DFT results

| Crystal | Symmetry | Case | Method | Remark | Result |
|---|---|---|---|---|---|
| Ru | R-3m | - | GFN1-xTB (tight binding) | - | lowest zone-centre optic mode frequency (negative when imaginary) 105.0 cm-1 |
| VRbCl6 | C2/m | - | GGA-PBEsol | - | enthalpy of formation -1.3 eV/atom |
| Pt3Pd | I4/mmm | +1.5% biaxial strain in the (001) plane | HSE06 | - | lowest zone-centre optic mode frequency (negative when imaginary) 60.37 cm-1 |
| MoZrS4 | Pmmn | - | GFN1-xTB (tight binding) | doubtful: it relaxed to a cell whose proportions differ from the given one's by over 8% | calculated VBM–CBM gap 0.1 eV |